Computed values

Compound & Case & Method & Remark & E$_{TS}$ relative to neutral DB + HF(g) [eV] \\
\hline
C3≡Si• dangling bond near the SiO$_2$/4H-SiC(1$\bar{1}$00) interface & 0.2 Å into the 4H-SiC from interface 1, total charge 0, reaction: Si• + HF → Si-F + H & r2SCAN & one path at one site in one model; the released atom ends up bonded, not free; a higher saddle may be missing; not checked against measurements & 0.44 \\